Calculated properties

formula & symmetry & case & functional & remark & result \\
\hline
Cr1 Hf1 Mo2 N4 & Pm & neutral V$_\text{Hf}$ defect (site 2 of 2), 32-atom supercell & BEEF-vdW & - & average DOS within approximately ±0.4 eV of the Fermi level 0.401 states/eV per atom; near-E$_F$ spin polarization 4.72 %; total spin moment per cell 0.385 μ_B; largest on-site spin moment 2.508 μ_B \\
Pd2 Sc1 Zn3 & P6/mmm & - & r²SCAN & - & average DOS within approximately ±0.4 eV of the Fermi level 0.523 states/eV per atom \\
C6 Si5 W1 & Pmm2 & neutral V$_\text{W}$ defect, 48-atom supercell & r²SCAN & - & average DOS within approximately ±0.4 eV of the Fermi level 0.174 states/eV per atom \\
S1 Sc2 Te1 & R3m & neutral V$_\text{Te}$ defect, 28-atom supercell & r²SCAN & doubtful: the average over energy may be far from the value at the Fermi level itself, and can even change the other way & average DOS within approximately ±0.4 eV of the Fermi level 0.464 states/eV per atom \\
Hf2 Ir1 Ni3 Si4 & P$\bar{4}$m2 & Zr$_\text{Hf}$ defect, 1 of 8 replaced & HSEsol & - & average DOS within approximately ±0.4 eV of the Fermi level 0.231 states/eV per atom \\
Cu1 Sr1 Zn3 & C2/c & Ba$_\text{Sr}$ defect, 1 of 6 replaced & BEEF-vdW & - & average DOS within approximately ±0.4 eV of the Fermi level 0.533 states/eV per atom \\
V4Co5Pd & Cm & - & r²SCAN & doubtful & average DOS within approximately ±0.4 eV of the Fermi level 0.904 states/eV per atom; near-E$_F$ spin polarization -9.34 %; largest on-site spin moment 1.260 μ_B \\
Au3 Sb2 & R$\bar{3}$m & As$_\text{Sb}$ defect, 1 of 14 replaced & OFR2 & - & average DOS within approximately ±0.4 eV of the Fermi level 0.445 states/eV per atom \\